Simulation summary

* CdZn5 in P-62m: r2SCAN meta-GGA cell volume per atom 16 A^3/atom
* Hf2SiGe in No. 26: PET-OMat-S (machine-learned potential) cell volume per atom 18 A^3/atom